Calculated properties

Compound & Space group & Functional & Remark & Result \\
\hline
Ta2VSi2 & P4/mbm & r2SCAN & metallic, and in good metals electrons carry most of the heat & κel at 300 K from the Wiedemann–Franz relation 14 W/m·K; K/G 1.58; longitudinal sound velocity 6.11 km/s; transverse acoustic velocity 3.58 km/s; average acoustic velocity 3.97 km/s; θD 481 K; minimal lattice thermal conductivity (k_min) 1.2 W/m·K \\
MoCrSi4 & P4/mmm & r2SCAN & - & 4d-projected local density of states at the Fermi level per eV per molybdenum atom 0.12; 3d-projected local density of states at the Fermi level per eV per chromium atom 0.12; 3p-projected local density of states at the Fermi level per eV per silicon atom 0.029 \\
tetragonal Zr₂SiAsTe₂ & P4̄m2 & r2SCAN+rVV10 & - & real part ε1 of the complex permittivity for 633 nm light 13; dielectric loss factor ε″ at 633 nm wavelength 12 \\
Nb4AuSnC2 & P-6m2 & r2SCAN & - & volume 15.4 Å³ per atom \\
rhombohedral Rb₂HgSnBr₆ & R3̄ & r2SCAN+rVV10 shifted to the HSE06 gap & - & refractive index perpendicular to the c axis at 589 nm 1.53; refractive index along the c axis at 589 nm 1.63 \\
orthorhombic Pt₆CuZn₅ & Immm & r2SCAN & - & density of states at the Fermi energy including spin-orbit interaction 0.24 per eV per atom; E_coh (SOC) 4.05 eV/atom \\
MgTa2Pt9 & P4/mmm & r2SCAN & - & density of states at the Fermi energy including spin-orbit interaction 0.09 per eV per atom; E_coh (SOC) 5.98 eV/atom \\
hexagonal Ru₅Si₃ & P6₃/mcm & r2SCAN & - & elastic shear modulus 114 GPa; elastic modulus (E) 298 GPa; Poisson's ratio 0.30; density 9.30 g/cc; modulus of hydrostatic compression 253 GPa; universal elastic anisotropy (AU) 0.37 \\